Simulation summary

| crystal | theory | remark | gate threshold voltage shift [V] | added stack thickness Δt [Å] | relative energy per cation (crystalline oxide = 0) [eV] |
|---|---|---|---|---|---|
| amorphous SiO2/largely crystalline HfO2 stack with an Lu–Mo oxide layer, 50% Lu and 50% Mo | r2SCAN | a learned potential made the glass | -0.122 | 3.494 | -0.100 |
| amorphous SiO2/largely crystalline HfO2 with an oxide layer of 75% Sn and 25% Mo | r2SCAN | a learned potential made the glass | -0.128 | 3.218 | 0.579 |
| amorphous SiO2/largely crystalline HfO2 stack with an Ho–U oxide layer, 75% Ho and 25% U | r2SCAN | a learned potential made the glass | -0.225 | 2.879 | 0.042 |
| amorphous SiO2/largely crystalline HfO2 with an oxide layer of 75% Al and 25% Sr | r2SCAN | a learned potential made the glass | -0.218 | 2.090 | -0.109 |
| amorphous SiO2/largely crystalline HfO2 stack with an Al–Ca oxide layer (50% Al, 50% Ca) at a total cation areal density of 3.6×10¹⁴ cm⁻² | r2SCAN | a learned potential made the glass; this method failed its lab check | -0.305 | 1.058 | -0.191 |
| amorphous SiO2/largely crystalline HfO2 with an oxide layer of 50% Sr and 50% Zr, at 10.9×10¹⁴ cations/cm² | r2SCAN | a learned potential made the glass; this method failed its lab check | -0.906 | 3.846 | -0.418 |
| amorphous SiO2/largely crystalline HfO2 with an oxide layer of 50% Ge and 50% V, at 3.6×10¹⁴ cations/cm² | r2SCAN | a learned potential made the glass; this method failed its lab check | -0.140 | 1.690 | 0.116 |
| amorphous SiO2/largely crystalline HfO2 stack with an W–Ce oxide layer, 75% W and 25% Ce | r2SCAN | a learned potential made the glass | -0.380 | 4.060 | 0.175 |